Computed values

* 4H-silicon carbide, Ru dopant on a Si site, 4H phase, neutral defect on the Si h site: r2SCAN + T-matrix (remark: not checked against measurements) ν_res for phonon scattering 4.4 THz